hydroxylated (0001) surface of α-Al2O3 with a bridging OH density of 15.3 nm⁻², O atom (bonded to O of the surface; accepting 2 H bonds from O) of adsorbed atomic O, adsorbed at an areal density of 0.73/nm² by r²SCAN on r²SCAN+rVV10 geometries => Bader charge on O in the ground state -0.57 e
fluorinated bixbyite In2O3(111) surface (3.4 bridging F/nm²), surface O atom (bonded to 3 In; 0.6 Å below the surface's top heavy atom; one of 9 alike) by r²SCAN on r²SCAN+rVV10 geometries => Bader charge on O in the ground state -1.22 e, O Bader charge (core-hole state, incl. hole charge) -0.78 e, difference between the highest and lowest initial-state O 1s shifts of like atoms 0.11 eV
monoclinic HfO2 in P21/c, substitutional Al impurity at the Hf site next to a substitutional Sn impurity at the Hf site, charge state -3 by r²SCAN => Bader partial charge q on one oxygen atom lying 0.9 Å from the defect center -1.43 e, Bader partial charge q on one oxygen atom lying 2.1 Å from the defect center -1.38 e, Bader partial charge q on one oxygen atom lying 2.3 Å from the defect center -1.41 e, Bader partial charge q on one oxygen atom lying 2.7 Å from the defect center -1.33 e, Bader partial charge q on one hafnium atom lying 2.9 Å from the defect center 2.61 e, Bader partial charge q on one hafnium atom lying 3.0 Å from the defect center 2.63 e
(101) face of alpha-cristobalite SiO2 carrying 4.9 hydroxyls per square nanometre as single silanols, surface O atom (bonded to Si, and to Ta of the adsorbate; 0.1 Å above the adsorbate-free surface's top heavy atom) beside reacted Ta(NtBu)(NMe2)3 (turned into C10H29N4Ta (with H2 from the slab, on O)), adsorbed at an areal density of 0.61/nm² by r²SCAN on r²SCAN+rVV10 geometries (remark: other products may be lower) => Bader charge on O in the ground state -1.46 e, O Bader charge (core-hole state, incl. hole charge) -0.84 e